1. PtNiCu2Al6 intermetallic [Cm], iridium substituting for platinum, 1 out of 4: PBEsol energy of substitution 0.10 eV